With RPBE//rev-vdW-DF2, we obtain for the H₂O adsorbate on the Al/Ni-terminated NiAl(110) facet (remark: the same calculation in rev-vdW-DF2 missed its lab check) an adsorption energy (negative if bound) of -0.20 eV.

Calculations on the splitting of the Ge-Ge bond by aqueous F⁻ in the Ge(GeH₃)F₂-GeH₃ cluster representing germanium (3 further explicit waters, etchant at 1 mol/L, associative path) with PBE0-D3(BJ)/SMD//B3LYP-D4 (remark: this method missed its lab check; no saddle was found, so a constrained structure stands in for it) yield a Gibbs energy of the first transition state relative to the separated reactants (Ge-F forms, 25 °C) of 36.2 kJ/mol.

With DFT (r2SCAN), we obtain for a Ga atom (bonded to 4 O; 3.24 Å from the defect) at an O vacancy (charge +2; the missing O was bonded to 1 In and 2 Ga; nearest metals Ga at 2.2 Å, In at 2.5 Å, Ga at 2.7 Å, Ga at 3.2 Å and In at 3.7 Å) in amorphous InGaZnO4 (cooled at 3 K/ps) (remark: not checked against measurements; a learned potential made the glass; includes a lasting rearrangement of the glass; without the cell's charged background, about 0.2 eV higher per unit of positive charge; with the core hole its sign may differ) an initial-state Ga 1s binding-energy shift (relative to its element's mean in the defect-free film) of 0.14 eV and an initial-state Ga 1s binding-energy shift (relative to the same atom without the defect) of 0.01 eV.

Calculations on Al₀.₆₇Sc₀.₃₃N in the flat-layer P6_3/mmc-type hexagonal structure (planarity imposed), cation sites 18.8% occupied by Ti and 6.25% vacant for charge neutrality (stress-free, one quasi-random Al20Sc16Ti9N48 cell) with DFT-LDA (remark: not checked against measurements) yield a lattice constant a of 3.444 Å and a lattice constant c of 4.256 Å.

Calculations on a Zn atom (bonded to 4 O; 3.86 Å from the defect) at an O vacancy (charge +2; the missing O was bonded to 2 Ga and 1 Zn; nearest metals Zn at 2.7 Å, Ga at 2.7 Å, Ga at 3.1 Å, Zn at 3.7 Å and Ga at 3.8 Å) in a-GaZnO (Ga:Zn = 1:1) with LAK on r²SCAN geometries (remark: such values missed their lab check; a learned potential made the glass) yield a quadrupole coupling C_Q of ⁶⁷Zn of 19.3 MHz.

Calculations on a parallel bilayer of ZrSe2 on GaSe in AbbA AbC stacking (sites lettered from the bottom, anions in capitals, strained to a common lattice) with optB86b-vdW (remark: not checked against measurements) yield an electrostatic potential step (vacuum above minus below) of -188.5 mV.

Calculations on the reaction Cu(C2H4)* → Cu* + C2H4* on Al-terminated θ-CuAl2(001) with harmonic transition-state theory on r²SCAN+rVV10//rev-vdW-DF2 (remark: the same calculation in rev-vdW-DF2 missed its lab check on barriers; the surface itself rearranges) yield a log10 of the backward rate constant in s⁻¹ (300 °C, per site at unit coverages) of 8.5.

With harmonic transition-state theory on r²SCAN+rVV10//rev-vdW-DF2, we obtain for the reaction Ni(tmeda)Cl2* → Ni(tmeda)Cl* + Cl* on Ni/Si-terminated NiSi(111) (tmeda: tetramethylethylenediamine) (remark: the same calculation in rev-vdW-DF2 missed its lab check on barriers; may be bound too weakly, as this method favours another spin; it probably has a faster way to split; further bonds break past the saddle) a log10 of the forward rate constant in s⁻¹ (200 °C) of 10.8, a log10 of the forward rate constant in s⁻¹ (300 °C) of 11.1, a log10 of the forward rate constant in s⁻¹ (400 °C) of 11.3, a log10 of the backward rate constant in s⁻¹ (300 °C, per site at unit coverages) of -5.2 and a log10 of the reaction probability per collision from the gas (300 °C) of 0.0.

With r²SCAN-D4//ωB97X-D3(BJ), we obtain for the I-loss channel forming AlBrI⁻ in DEA to gaseous AlBrI₂ (remark: not checked against measurements) a thermochemical threshold energy at 0 K of 0.94 eV.

Calculations on the oxidative addition Ir(acac)(CO) (g) + CH₃OH (g) → IrH(CH₃O)(acac)(CO) (g) (acac: acetylacetonate) with ωB97X-D3(BJ) yield an activation entropy at 298 K and 1 bar (from separated reactants, singlet path) of -171.9 J/(mol K) and a zero-point contribution to the activation enthalpy (from separated reactants, singlet path) of -5.7 kJ/mol.

Calculations on the gas-phase dissociative electron attachment e⁻ + IrMeCl → IrCl⁻ + CH3 with B2GP-PLYP-D3(BJ)//ωB97X-D3(BJ) (remark: not checked against measurements; a ground state's spin is unsure) yield a thermochemical threshold energy at 0 K of 0.81 eV.

Calculations on the Σ3 (111)[1-10] symmetric tilt grain boundary in rock-salt TaC with DFT (r2SCAN) (remark: not checked against measurements) yield a grain boundary energy of 0.221 J/m² and an excess volume per area of 0.06 Å.

Calculations on the O-transfer step from adsorbed CH₃CO to the Rh(111) surface, CH₃CO* → CH₃C* + O* with rev-vdW-DF2 yield a C-O distance in the transition state (breaking bond) of 1.87 Å, a magnitude of the transition state's imaginary frequency (rigid slab) of 524 cm-1, a net Bader charge on the adsorbate in the transition state of -0.66 e and a zero-point correction to the forward barrier of -0.07 eV.

Calculations on a C atom (bonded to 2 H and 2 C; 4.1 Å above the adsorbate-free surface's top heavy atom) of intact adsorbed Ru(EtCp)2 on Ir(111), with a quarter layer of O in fcc hollows (2×2) (coverage 0.98 per nm²) with r²SCAN on r²SCAN+rVV10 geometries (remark: partly dissociated, with a bond stretched by over 18%; the hole is probably overscreened in this small cell; a charge-transfer final state, so the main line may lie higher) yield a Bader charge of C (with the core hole, counting its charge) of -1.10 e and an adsorbate's gain of Bader electrons with the core hole (which overstates the charge transfer) of 0.49.

Calculations on a vacancy of O in alpha-Al2O3 (R-3c) (charge +2) with DFT (r2SCAN) (remark: such values missed their lab check, which had only other elements) yield an initial-state Al 2p binding-energy shift from the perfect crystal (mean over 2 atoms 2.2 Å from the defect's centre, the lower in value of 2 sorts there) of 0.98 eV and an initial-state Al 2p binding-energy shift from the perfect crystal (mean over 2 atoms 2.2 Å from the defect's centre, the higher in value of 2 sorts there) of 1.05 eV.

Calculations on the reaction Si2H6(g) → Si2H5* + H* (dissociative adsorption) at the two atoms of one dimer (bare Si and bare Si) on otherwise Br-covered Si(001)-2×1 (2.36 nm² cell) with transition-state theory on HSE06-D3(BJ)//r²SCAN+rVV10 (remark: r2SCAN+rVV10 missed its lab check on barriers) yield a log10 of the rate constant of crossing the barrier in s⁻¹ (from the adsorbed state, 1000 °C) of 11.8.